First-principles data

VCrMnSi (F-43m) by r2SCAN meta-GGA → 3d-projected local density of states at the Fermi level per eV per vanadium atom 0.25, 3d-projected local density of states at the Fermi level per eV per chromium atom 0.89, 3d-projected local density of states at the Fermi level per eV per manganese atom 0.82, 3p-projected local density of states at the Fermi level per eV per silicon atom 0.024
Ca5In4Sb5 (P4nc) by r²SCAN+rVV10 → formation energy from the elements -0.76 eV per atom
Sn3As (Pmm2) by r²SCAN+rVV10 → number of electrons in occupied 5s states per Sn atom 1.5, DOS-weighted average of E − EF over occupied Sn 5s states -6.94 eV, number of electrons in occupied 5p states per Sn atom 2.4, DOS-weighted average of E − EF over occupied Sn 5p states -3.31 eV, number of electrons in occupied 4s states per As atom 1.7, DOS-weighted average of E − EF over occupied As 4s states -10.45 eV
PdCuZnAl (P4mm) by r2SCAN meta-GGA → number of electrons in occupied 4d states per Pd atom 9.5, DOS-weighted average of E − EF over occupied Pd 4d states -3.85 eV, number of electrons in occupied 3d states per Cu atom 9.8, DOS-weighted average of E − EF over occupied Cu 3d states -3.73 eV, number of electrons in occupied 3d states per Zn atom 10, DOS-weighted average of E − EF over occupied Zn 3d states -7.69 eV
La3Fe (Cmcm) by r2SCAN meta-GGA → 5d-projected local density of states at the Fermi level per eV per lanthanum atom 0.81, 4f-projected local density of states at the Fermi level per eV per lanthanum atom 0.085, 3d-projected local density of states at the Fermi level per eV per iron atom 0.53
C11H8Fe2O8S3 (P-1), 57Fe Mössbauer spectroscopy by r²SCAN+rVV10 → average Mössbauer isomer shift with respect to α-iron -0.20 mm/s
Ca3MoN4 (Pnma) by r2SCAN meta-GGA → formation energy from the elements -1.14 eV per atom
LaZnAl3 (I-4m2) by r2SCAN meta-GGA → interband part of Im ε(ω) at a photon energy of 3 eV 20, interband part of Im ε(ω) at a photon energy of 5 eV 7.3